* CdGaSbTe [R3m]: mBJ computed excess of the least direct gap over the band gap in mBJ 0.00 eV